First-principles data

## cubic ZnS (F-43m) with In on 3.12% of the Zn sites (8.0×10²⁰ cm⁻³), periodic array of neutral dopants, at the undoped r2SCAN lattice
r2SCAN meta-GGA results
remark: not checked against measurements
mean linear strain ε_lin if the fixed-cell constraint were released: 0.494 %
Δa/a per unit doping concentration: 6.19 Å^3
calculated shift in band-gap energy when only the dopants' lattice strain is included: -0.069 eV

## O-substituted GaSb (F-43m, Sb-site dopant fraction 6.25%, dopant concentration 1.1×10²¹ cm⁻³), neutral dopant in a periodic supercell, lattice parameters fixed at undoped r2SCAN+rVV10 values, 3m site symmetry
r2SCAN meta-GGA results
remark: another form is close in energy, and other methods may prefer it
mean linear strain ε_lin if the fixed-cell constraint were released: -0.880 %
Δa/a per unit doping concentration: -8.01 Å^3

## Cu-substituted ZnSe (F-43m, Zn-site dopant fraction 6.25%, dopant concentration 1.4×10²¹ cm⁻³), neutral dopants arranged periodically, cell fixed to the undoped r2SCAN cell
r2SCAN meta-GGA results
remark: not checked against measurements
mean linear strain ε_lin if the fixed-cell constraint were released: -0.267 %
Δa/a per unit doping concentration: -1.94 Å^3
calculated shift in band-gap energy when only the dopants' lattice strain is included: 0.034 eV

## ZnSe (F-43m) with Al on 3.12% of the Zn sites (6.9×10²⁰ cm⁻³), periodic array of neutral dopants, at the undoped r2SCAN lattice
r2SCAN meta-GGA results
remark: not checked against measurements; rough, as the carriers share unlike valleys
mean linear strain ε_lin if the fixed-cell constraint were released: 0.303 %
Δa/a per unit doping concentration: 4.41 Å^3
calculated shift in band-gap energy when only the dopants' lattice strain is included: -0.039 eV

## Zn2SnO4 (P4122) with Cl on 1.56% of the O sites (7.7×10²⁰ cm⁻³), periodic array of neutral dopants, site beside 3 Zn and 1 Sn, at the undoped r2SCAN lattice
r2SCAN meta-GGA results
remark: not checked against measurements
mean linear strain ε_lin if the fixed-cell constraint were released: 0.416 %
lattice strain parallel to c on releasing the cell constraint: 0.366 %
fractional change in lattice spacing normal to c if the supercell were relaxed: 0.441 %
Δa/a per unit doping concentration: 5.39 Å^3
calculated shift in band-gap energy when only the dopants' lattice strain is included: -0.050 eV

## InGaZnO4 (R3m) with Sc on 11.1% of the Zn sites (1.4×10²¹ cm⁻³), crystal with Ga and Zn in separate layers, periodic array of neutral dopants, at the undoped r2SCAN lattice
r2SCAN meta-GGA results
remark: not checked against measurements
mean linear strain ε_lin if the fixed-cell constraint were released: 0.374 %
lattice strain parallel to c on releasing the cell constraint: 0.430 %
fractional change in lattice spacing normal to c if the supercell were relaxed: 0.346 %
Δa/a per unit doping concentration: 2.74 Å^3
calculated shift in band-gap energy when only the dopants' lattice strain is included: -0.045 eV

## cubic SrTiO3 (Pm-3m) with La on 6.25% of the Sr sites (1.0×10²¹ cm⁻³), periodic array of neutral dopants, at the undoped r2SCAN lattice
r2SCAN meta-GGA results
remark: not checked against measurements; forms that distort the whole host were lower
mean linear strain ε_lin if the fixed-cell constraint were released: 0.046 %
Δa/a per unit doping concentration: 0.44 Å^3
calculated shift in band-gap energy when only the dopants' lattice strain is included: -0.003 eV

## selenium-doped InSb (F-43m) with a dopant concentration of 9.0×10²⁰ atoms/cm³ (6.25% of the antimony replaced), periodic neutral dopants, pristine r2SCAN+rVV10 cell
r2SCAN meta-GGA results
remark: not checked against measurements; rough, as the carriers share unlike valleys
mean linear strain ε_lin if the fixed-cell constraint were released: -0.008 %
Δa/a per unit doping concentration: -0.09 Å^3
calculated shift in band-gap energy when only the dopants' lattice strain is included: 0.001 eV